Simulation summary

formula; symmetry; system; theory; result
Hf2TiNbSi8; Pm, no. 6; substitutional Ta impurity at the Hf site (site 1 of 2), 1 out of 4; rev-vdW-DF2; density of states N(E) averaged over approximately EF ± 0.4 eV 0.384 states/eV per atom
NaNpCO5; Pmn21, no. 31; -; TASK; largest local magnetic moment (spin contribution) 2.288 Bohr magnetons
MnAuAg(110); I4mm, no. 107; d_slab = 11.8 Å; r²SCAN; "spin polarization near EF -22.27 %; largest local magnetic moment (spin contribution) 4.445 Bohr magnetons"
Hf2Zr2N3; P-1, no. 2; neutral N-site vacancy (next to 3 Hf and 3 Zr), 28 atoms per supercell; PBEsol; density of states N(E) averaged over approximately EF ± 0.4 eV 0.412 states/eV per atom